Computed values

HSE06 predicts that the (001) facet of monoclinic CuZrF<sub>6</sub> [C2/m] (12.4 Å slab) (remark: doubtful) has a surface energy of 0.17 J/m². PBEsol gives the (110) facet of tetragonal Sc<sub>4</sub>WRu<sub>5</sub> [P4/mmm] (6.6 Å slab) a surface energy of 2.32 J/m². r2SCAN predicts that the (101) facet of tetragonal V<sub>2</sub>Sn [I4/mmm] (12.1 Å slab) has a surface energy of 2.04 J/m². CHGNet 0.3.0 (machine-learned potential) gives the (311) surface of W [Pm-3n] (5.9 Å film) a surface energy of 2.69 J/m². Experimentally, W (bcc, Im-3m) has a mean surface energy of 2.8 J/m².